{"compound": "pristine Cu(111)", "system": "surface Cu atom (bonded to 9 Cu, and to Cl of the adsorbate; level with the adsorbate-free surface's top heavy atom; one of 6 alike) beside the adsorbed product of the step WCl4* → WCl3* + Cl* (earlier: WCl5 dissociates at its bond to Cl), coverage 1.14 per nm²", "method": "RPBE ΔSCF on r²SCAN+rVV10 geometries", "remark": "its lab check passed, but had no case like this; the product may have lower forms", "Cu 2p3/2 core-level binding energy relative to E_F (calibrated against one experimental peak) [eV]": 932.58, "Cu 2p3/2 CLS relative to the substrate component [eV]": -0.23}